First-principles data

NbSi2 in P3112, V substituting for Nb, 1 in 9 by r²SCAN (remark: doubtful: it includes the strain energy of another functional's geometry) → substitution energy 0.5 eV
Hf3S5Se in Cm, 2D sheet, layer count 2 by LDA → ionization potential (IP) 6.2 eV
Mg3Mn2O5 in C2/m, neutral missing oxygen atom (VO) (next to 2 Mg and 4 Mn), 30-atom supercell by GGA-PBEsol (remark: not the ground state) → net spin magnetization integrated over the cell 28.07 Bohr magnetons, max. atomic spin moment ms 4.348 Bohr magnetons
RuIr in P4/mmm, neutral missing iridium atom (VIr), 32-atom supercell by GGA-PBE → D(E) averaged from about 0.4 eV below to about 0.4 eV above EF 1.059 states/eV per atom
PtSeTe in P3m1 by r²SCAN → unit-cell edge length a 3.905 Å, unit-cell parameter c 5.401 Å
CoCu3 in Fm-3m by GGA-PBE → unit-cell edge length a 5.737 Å, mass density 8.781 g/cm3, mean nearest-neighbour distance 2.484 Å, smallest interatomic separation 2.484 Å
TaGeSi in P3212, (0001) surface, 11.1 Å thin film by GGA-PBE → surface energy σ 2.0 J/m²
Ge5Si9 in R3m, phosphorus substituting for germanium (PGe) (site 1 of 5), 1 of 15 replaced by PET-OMAD-S (machine-learned potential) → substitution energy 0.2 eV
GeSi5 in Imm2, (010) surface, 11.6 Å film, hydrogen-capped by HSEsol → ionization potential (IP) 5.0 eV
SnSSe in P-3m1, bismuth substituting for selenium (BiSe), biaxially strained by -0.8% in the ordered crystal's own (0001) plane, 1 out of 8 by LDA → calculated gap between the highest occupied and lowest unoccupied levels 0.000 eV
LiC in Immm, (1 0 0) surface, 10.9 Å thin film by LDA → ionization potential (IP) 6.2 eV
alpha-quartz GeO2 in P3221, (0001) surface, 9.5 Å film by GGA-PBE → calculated smallest valence-to-conduction band gap at the same k-point 3.696 eV; vs measured: bulk GeO2 (hexagonal, quartz type, P3121): band gap = 6.6 eV